- ThAsSe (P4/nmm): r2SCAN volume 24.4 Å³/atom
- MoS2, doped with 10^19.4 cm⁻³ Nb, grown at 900 °C with anion share 0.4 and 10^−3.5 bar of hydrogen, annealed at 425 °C: r2SCAN (remark: hydrogen from H2 or its compound with the anion, whichever gives it the lower chemical potential) log10 of the holes per cm³ 18.90, log10 of the solubility per cm³ 20.45, supersaturation -0.592 eV